Computed values

Calculations on orthorhombic ScMg$_{5}$In$_{6}$ [Immm, #71] with DFT (r2SCAN) yield a nearest-neighbour Sc–In distance of 3.11 Å and a nearest-neighbour Mg–In distance of 3.12 Å.
Calculations on TaCoSr3O7 [Aea2] with r2SCAN+U yield a V$_{zz}$(Co) of 8.97 ×10²¹ V/m², a Co-site field-gradient asymmetry parameter of 0.29, a Co quadrupolar coupling constant C$_{Q}$ (absolute value) of 91.1 MHz, a max. NQR freq. (Co) of 19.3 MHz, a V$_{zz}$(Ta) of -15.9 ×10²¹ V/m² and a Ta-site field-gradient asymmetry parameter of 0.01.